Calculated properties

Task: estimate the HSE06 result for gallium on the arsenic site near the HfO2/GaAs(110) interface (distance into GaAs from interface 1 of 1.1 Å, interface 1 being the upper (110) face of GaAs against HfO2, neighbours 3 Ga + 1 Hf) (remark: one site in one model; one charge is only metastable; this method missed its lab check; includes rebonding).
Answer: vertical level above valence band of GaAs (charge +2 to +1) 0.46 eV, relaxation energy after the vertical transition (charge +2 to +1) 0.75 eV and mass-weighted displacement ΔQ between the charge states (+2/+1) 5.8 amu^½ Å